DFT results

formula & system & theory & remark & result \\
\hline
Rh adatoms on a Rh(211) slab & simulation cell of 1.07 nm² in the surface plane & optB88-vdW//rev-vdW-DF2 & not checked against measurements; lies above a mixture of thinner and denser layers in rev-vdW-DF2 & average formation energy per adsorbate at a coverage of 3.7 nm⁻², relative to bulk Rh 0.11 eV; average formation energy per adsorbate at a coverage of 7.5 nm⁻², relative to bulk Rh 0.07 eV; average formation energy per adsorbate at a coverage of 9.4 nm⁻², relative to bulk Rh 0.05 eV; average formation energy per adsorbate at a coverage of 13.1 nm⁻², relative to bulk Rh 0.05 eV; average formation energy per adsorbate at a coverage of 15.0 nm⁻², relative to bulk Rh 0.04 eV \\
an adlayer of CHC on Si/Ti-terminated C54-TiSi2(131) (axes a < b < c) & 1.11 nm² cell & optB88-vdW//rev-vdW-DF2 & not checked against measurements; the surface itself rearranges; at best metastable in rev-vdW-DF2 & average formation energy per adsorbed species at 10.9 per square nanometre, relative to CH4 and H2 in the gas phase 3.71 eV \\
acac adlayer on mixed Al/Co-terminated CoAl(110) & 0.91 nm² cell, acac: acetylacetonate & rev-vdW-DF2 & not checked against measurements; the program warned about an electronic state & integral formation energy per adsorbate at 2.2 nm⁻² coverage, vs. CH4(g), H2O(g) and H2(g) 3.45 eV \\
layer of surface-bound CH3C on (010)-oriented NiSi with nickel–silicon termination (unit cell with b < a < c) & simulation cell of 1.16 nm² in the surface plane & r2SCAN+rVV10//rev-vdW-DF2 & not checked against measurements; the surface itself rearranges & average formation energy per adsorbed species at 5.2 per square nanometre, relative to CH4 and H2 in the gas phase 1.84 eV; average formation energy per adsorbed species at 6.9 per square nanometre, relative to CH4 and H2 in the gas phase 2.04 eV; average formation energy per adsorbed species at 7.8 per square nanometre, relative to CH4 and H2 in the gas phase 2.14 eV; average formation energy per adsorbed species at 8.7 per square nanometre, relative to CH4 and H2 in the gas phase 2.26 eV; average formation energy per adsorbed species at 11.3 per square nanometre, relative to CH4 and H2 in the gas phase 2.82 eV \\
CN-covered Si-terminated IrSi(011) (cell axes b < a < c) & simulation cell of 1.57 nm² in the surface plane & rev-vdW-DF2 & not checked against measurements; the surface itself rearranges; at best metastable in rev-vdW-DF2; may be far too high, as forms that rebuild the surface were set aside & integral formation energy per adsorbate at 13.3 nm⁻² coverage, vs. CH4(g), NH3(g) and H2(g) 3.37 eV \\
an adlayer of N(CH3)2 on W(110) & 1.14 nm² cell & optB88-vdW//rev-vdW-DF2 & lies above a mixture of thinner and denser layers in rev-vdW-DF2 & integral formation energy per adsorbate at 4.4 nm⁻² coverage, vs. CH4(g), NH3(g) and H2(g) 0.70 eV \\
an adlayer of atomic Co on Co/Si-terminated CoSi2(110) & 1.21 nm² cell & optB88-vdW//rev-vdW-DF2 & not checked against measurements & average formation energy per adsorbate at a coverage of 0.8 nm⁻², relative to bulk Co -1.07 eV; average formation energy per adsorbate at a coverage of 2.5 nm⁻², relative to bulk Co -1.07 eV; average formation energy per adsorbate at a coverage of 4.9 nm⁻², relative to bulk Co -0.93 eV; average formation energy per adsorbate at a coverage of 23.9 nm⁻², relative to bulk Co 0.23 eV \\
iridium (111) surface with adsorbed OH & simulation cell of 1.03 nm² in the surface plane & r2SCAN+rVV10//rev-vdW-DF2 & at best metastable in rev-vdW-DF2; lies above a mixture of thinner and denser layers in rev-vdW-DF2 & average formation energy per adsorbed species at 3.9 per square nanometre, relative to H2O and H2 in the gas phase -0.09 eV; average formation energy per adsorbed species at 9.7 per square nanometre, relative to H2O and H2 in the gas phase -0.10 eV \\
atomic hydrogen on the Ru/Si-terminated (110) face of CsCl-structured RuSi & simulation cell of 0.97 nm² in the surface plane & rev-vdW-DF2 & not checked against measurements & E_form per adsorbate (mean, 14.4 nm⁻², H2(g) reference) -0.16 eV; E_form per adsorbate (mean, 16.5 nm⁻², H2(g) reference) -0.14 eV \\
Ru(10-11) surface covered with Me-amd ligands & 1.59 nm² cell, Me-amd: N,N'-dimethylacetamidinate & rev-vdW-DF2 & not checked against measurements; at best metastable in rev-vdW-DF2; a forced packing, past saturation & integral formation energy per adsorbate at 5.0 nm⁻² coverage, vs. CH4(g), NH3(g) and H2(g) 4.32 eV \\
NH2* adlayer on hexagonal MoSi2(10-11) (Si termination) & simulation cell of 1.07 nm² in the surface plane & RPBE//rev-vdW-DF2 & not checked against measurements & average formation energy per adsorbed species at 0.9 per square nanometre, relative to NH3 and H2 in the gas phase -0.72 eV; average formation energy per adsorbed species at 3.7 per square nanometre, relative to NH3 and H2 in the gas phase -0.48 eV \\
Al/Ni-terminated NiAl(110) with an adlayer of H atoms & simulation cell of 0.94 nm² in the surface plane & rev-vdW-DF2 & not checked against measurements & E_form per adsorbate (mean, 1.1 nm⁻², H2(g) reference) -0.31 eV; E_form per adsorbate (mean, 4.3 nm⁻², H2(g) reference) -0.31 eV; E_form per adsorbate (mean, 6.4 nm⁻², H2(g) reference) -0.26 eV; E_form per adsorbate (mean, 8.5 nm⁻², H2(g) reference) -0.24 eV; E_form per adsorbate (mean, 10.7 nm⁻², H2(g) reference) -0.20 eV; E_form per adsorbate (mean, 12.8 nm⁻², H2(g) reference) -0.17 eV \\
adlayer of TiCp on Al-terminated γ-TiAl(110) & simulation cell of 1.83 nm² in the surface plane & rev-vdW-DF2 & not checked against measurements; the program warned about an electronic state & adsorbate formation energy averaged over the layer, 0.5 nm⁻², with chemical potentials set by Ti(s), CH4(g) and H2(g) 3.79 eV; adsorbate formation energy averaged over the layer, 1.1 nm⁻², with chemical potentials set by Ti(s), CH4(g) and H2(g) 3.77 eV; adsorbate formation energy averaged over the layer, 1.6 nm⁻², with chemical potentials set by Ti(s), CH4(g) and H2(g) 3.75 eV; adsorbate formation energy averaged over the layer, 2.2 nm⁻², with chemical potentials set by Ti(s), CH4(g) and H2(g) 3.74 eV; adsorbate formation energy averaged over the layer, 3.3 nm⁻², with chemical potentials set by Ti(s), CH4(g) and H2(g) 3.93 eV; adsorbate formation energy averaged over the layer, 3.8 nm⁻², with chemical potentials set by Ti(s), CH4(g) and H2(g) 4.01 eV \\
an adlayer of SiF on Co/Si-terminated CoSi(100) & 1.17 nm² cell & rev-vdW-DF2 & not checked against measurements; lies above a mixture of thinner and denser layers in rev-vdW-DF2 & integral formation energy per adsorbate at 13.7 nm⁻² coverage, vs. HF(g), SiH4(g) and H2(g) -1.38 eV \\
molybdenum (111) surface with adsorbed HCOO & simulation cell of 1.2 nm² in the surface plane & RPBE//rev-vdW-DF2 & - & integral formation energy per adsorbate at 0.8 nm⁻² coverage, vs. H2O(g), CH4(g) and H2(g) 0.62 eV; integral formation energy per adsorbate at 2.5 nm⁻² coverage, vs. H2O(g), CH4(g) and H2(g) 0.58 eV; integral formation energy per adsorbate at 5.0 nm⁻² coverage, vs. H2O(g), CH4(g) and H2(g) 0.64 eV; integral formation energy per adsorbate at 5.8 nm⁻² coverage, vs. H2O(g), CH4(g) and H2(g) 0.72 eV; integral formation energy per adsorbate at 7.5 nm⁻² coverage, vs. H2O(g), CH4(g) and H2(g) 1.14 eV; integral formation energy per adsorbate at 8.3 nm⁻² coverage, vs. H2O(g), CH4(g) and H2(g) 1.49 eV \\
adsorbed layer of CH on Al-terminated Al3Ti(110) & simulation cell of 1.4 nm² in the surface plane & rev-vdW-DF2 & not checked against measurements; the surface itself rearranges & average formation energy per adsorbed species at 8.6 per square nanometre, relative to CH4 and H2 in the gas phase 1.49 eV \\